Simulation summary

Si<sub>i</sub> (q = 0) in SnPbSi<sub>2</sub>Ge<sub>4</sub> (space group I-4, no. 82) (32-site supercell, all Δμ = 0 relative to the elemental phases) was studied in PBE, where its formation energy equals 2.70 eV.

H<sub>i</sub> (q = 0) in Li<sub>2</sub>SrNb<sub>2</sub>O<sub>7</sub> (space group Cmcm, no. 63) (24-site supercell, all Δμ = 0 relative to the elemental phases) was studied in MACE-MPA-0 (machine-learned potential), where its formation energy equals 0.20 eV.

Ca<sub>i</sub> (q = 0) in Ca<sub>2</sub>Mg<sub>4</sub>AsN<sub>3</sub> (space group Cm, no. 8) (50-site supercell, all Δμ = 0 relative to the elemental phases) was studied in PBE, where its formation energy equals 2.19 eV.

Within PBE, V<sub>Al</sub> (q = 0) (site 1 of 6) in ordered AlAs<sub>0.5</sub>Sb<sub>0.5</sub> (space group P1, no. 1) (24-site supercell, all Δμ = 0 relative to the elemental phases) (remark: doubtful) is found to have a formation energy of 2.67 eV.

Within PBEsol, V<sub>Ge</sub> (q = 0) (next to 1 C) in Ge<sub>2</sub>SiC (space group P3m1, no. 156) (32-site supercell, all Δμ = 0 relative to the elemental phases) (remark: doubtful) is found to have a formation energy of -0.84 eV.

A neutral Ga vacancy in Ga2S2Te (space group I41md) (30-atom cell, from the pure elements) was studied in BLYP (remark: doubtful: it includes the strain energy of another functional's geometry), where its formation energy equals 2.70 eV.

V<sub>Ba</sub> (q = 0) in BaLaAlO<sub>4</sub> (space group I4mm, no. 107) (35-site supercell, all Δμ = 0 relative to the elemental phases) was studied in PBEsol, where its formation energy equals 8.08 eV.

Within r2SCAN+D3(BJ), V<sub>As</sub> (q = 0) (site 5 of 5) in Ga<sub>6</sub>PAs<sub>5</sub> (space group P3m1, no. 156) (36-site supercell, all Δμ = 0 relative to the elemental phases) (remark: doubtful: it includes the strain energy of another functional's geometry) is found to have a formation energy of 3.75 eV.

V<sub>Au</sub> (q = 0) in L12 Au<sub>3</sub>Ag (space group Pm-3m, no. 221) (Ag-rich case, periodic cell with 32 atoms) was studied in PBEsol, where its formation energy equals 0.71 eV.

V<sub>Si</sub> (q = 0) (site 1 of 3) in ordered Ge<sub>1.5</sub>Si<sub>1.5</sub>N<sub>4</sub> (space group Pm, no. 6) (28-site supercell, all Δμ = 0 relative to the elemental phases) was studied in MACE-MPA-0 (machine-learned potential), where its formation energy equals 11.30 eV.

Within PBE+D3(BJ), a neutral S antisite on the Mo site (site 2 of 2) in TiMo₂ReS₈ (space group Pmm2) (24-site supercell, all Δμ = 0 relative to the elemental phases) is found to have a formation energy of 4.29 eV.

Gd<sub>i</sub> (q = 0) in NaCl-type gadolinium antimonide (Sb-rich case, periodic cell with 32 atoms) was studied in PBEsol, where its formation energy equals 5.48 eV.

Within PBE+D3(BJ), V<sub>S</sub> (q = 0) (next to 3 Ti) in NbTiS<sub>4</sub> (space group P-6m2, no. 187) (24-site supercell, all Δμ = 0 relative to the elemental phases) is found to have a formation energy of 1.55 eV.

V<sub>N</sub> (q = 0) (site 1 of 3) in Hf<sub>4</sub>TiC<sub>2</sub>N<sub>3</sub> (space group Cm, no. 8) (30-site supercell, all Δμ = 0 relative to the elemental phases) was studied in SevenNet-0 (machine-learned potential), where its formation energy equals 3.52 eV.

Al<sub>Ga</sub> (q = 0) in ordered Al<sub>0.5</sub>Ga<sub>0.5</sub>P (space group P-4m2, no. 115) (32-site supercell, all Δμ = 0 relative to the elemental phases) was studied in PET-OMat-S (machine-learned potential), where its formation energy equals -0.42 eV.

Within PET-OMAD-S (machine-learned potential), a neutral C interstitial in NbMoRu6 (space group P4/mmm) (under +2% of biaxial strain in the (001) plane, 32-atom cell, from the pure elements) is found to have a formation energy of -0.89 eV.

V<sub>S</sub> (q = 0) in hexagonal cadmium sulfide (S-rich case, periodic cell with 36 atoms) was studied in PET-OMat-S (machine-learned potential), where its formation energy equals 2.76 eV.

V<sub>C</sub> (q = 0) (next to 5 Nb and 1 Ti) in TiTaNb<sub>2</sub>C<sub>4</sub> (space group P4mm, no. 99) (32-site supercell, all Δμ = 0 relative to the elemental phases) was studied in PBEsol, where its formation energy equals 0.53 eV.

Within PBE, N<sub>i</sub> (q = 0) in WC-type niobium nitride (space group P-6m2, no. 187) (Nb-rich case, periodic cell with 36 atoms) is found to have a formation energy of 6.30 eV.

A neutral W antisite on the Ti site (site 1 of 2) in NbWTi₂O₈ (space group Cm) (36-site supercell, all Δμ = 0 relative to the elemental phases) was studied in PBEsol, where its formation energy equals 4.08 eV.

Within revTPSS, a neutral Te vacancy in PbSnSeTe (space group R3m) (28-atom cell, from the pure elements) (remark: doubtful: it includes the strain energy of another functional's geometry) is found to have a formation energy of 1.61 eV.

Within PBE, V<sub>Pd</sub> (q = 0) in C11b HfPd<sub>2</sub> (+2.4% biaxial (001) strain, 27-atom supercell, Pd-rich conditions) is found to have a formation energy of 2.09 eV.

N<sub>i</sub> (q = 0) in WC-type tantalum nitride (N-rich case, periodic cell with 36 atoms) was studied in PET-MAD-S 1.6 (machine-learned potential), where its formation energy equals 4.07 eV.

Within PBEsol, S<sub>Se</sub> (q = 0) in ordered PbS<sub>0.5</sub>Se<sub>0.5</sub> (space group P3m1, no. 156) (36-site supercell, all Δμ = 0 relative to the elemental phases) is found to have a formation energy of -0.12 eV.

Within LDA, a neutral Zn vacancy in MgZnO2 (space group R-3m) (32-atom cell, from the pure elements) (remark: doubtful: it includes the strain energy of another functional's geometry) is found to have a formation energy of 5.87 eV.

Within PBE, V<sub>In</sub> (q = 0) in In<sub>2</sub>MnFeO<sub>6</sub> (space group P-6m2, no. 187) (30-site supercell, all Δμ = 0 relative to the elemental phases) (remark: not the ground state; doubtful) is found to have a formation energy of 3.50 eV.

Within PBEsol, V<sub>W</sub> (q = 0) (next to 3 S and 3 Se) in ordered WS<sub>0.5</sub>Se<sub>1.5</sub> (space group P3m1, no. 156) (24-site supercell, all Δμ = 0 relative to the elemental phases) (remark: doubtful: it includes the strain energy of another functional's geometry) is found to have a formation energy of 5.42 eV.

Bi<sub>Sb</sub> (q = 0) in Li<sub>6</sub>SbBi (space group R-3m, no. 166) (biaxial ε<sub>∥</sub> = -0.5% in (0001) ({111} in cubic indices), 32 atoms/cell, μ<sub>i</sub> from the pure elements) was studied in PBEsol, where its formation energy equals 0.35 eV.

Within PBE+D4, V<sub>Te</sub> (q = 0) (next to 1 Cd and 3 Zn) in Cd<sub>2</sub>ZnSeTe<sub>2</sub> (space group P3m1, no. 156) (24-site supercell, all Δμ = 0 relative to the elemental phases) is found to have a formation energy of 2.85 eV.

Within PBE, a neutral O vacancy (next to 1 Ga and 2 Sc) in ScGa2AlO6 (space group Cm) (30-atom cell, from the pure elements) is found to have a formation energy of 4.60 eV.

Within r²SCAN, O<sub>i</sub> (q = 0) in MgCdZn<sub>2</sub>O<sub>4</sub> (space group Pm, no. 6) (32-site supercell, all Δμ = 0 relative to the elemental phases) is found to have a formation energy of 1.29 eV.

Cu<sub>i</sub> (q = 0) in La<sub>3</sub>Sc<sub>2</sub>InN<sub>6</sub> (space group P3m1, no. 156) (36-site supercell, all Δμ = 0 relative to the elemental phases) was studied in MACE-MPA-0 (machine-learned potential), where its formation energy equals 2.68 eV.